Calculated properties

crystal	symmetry	theory	remark	result
ZnLiH$_3$	No. 167	r²SCAN+D3(BJ)	-	harmonic mean of the directional hole effective masses 2.438 m0; highest Γ-point phonon frequency of the simulation cell 1716 cm^-1
In$_5$Sb$_3$Te$_3$	No. 25	r2SCAN	doubtful: the gap is so narrow that the bands may be inverted	harmonic mean of the directional hole effective masses 0.369 m0
AlNaSe$_2$	No. 166	BEEF-vdW	-	harmonic mean of the directional hole effective masses 0.570 m0; Hill shear modulus 31.50 GPa; Hill-averaged Young's modulus 77.53 GPa; C11 105.1 GPa; C12 32.64 GPa
Mg$_4$CdS$_2$Te$_3$	No. 8	WC	-	harmonic mean of the directional hole effective masses 0.613 m0
PbNa$_2$GeCl$_6$	No. 146	r²SCAN+rVV10	-	harmonic mean of the directional hole effective masses 0.989 m0
BaPtH2	R-3m	r2SCAN	-	harmonic mean of the directional hole effective masses 0.644 m0
KHI2	I4/mcm	r2SCAN	-	harmonic mean of the directional hole effective masses 0.792 m0
CuFr$_5$O$_2$S	No. 123	PBEsol	doubtful	harmonic mean of the directional hole effective masses 2.048 m0
LaBiGa2O6	R3	r2SCAN	-	harmonic mean of the directional hole effective masses 1.760 m0
GaPbTlBr$_6$	No. 143	MGGAC	doubtful	harmonic mean of the directional hole effective masses 2.059 m0
Na2ScSbS4	P2/m	MS0	doubtful	harmonic mean of the directional hole effective masses 0.456 m0
TlAlCl2F4	C2/m	TASK	doubtful	harmonic mean of the directional hole effective masses 1.248 m0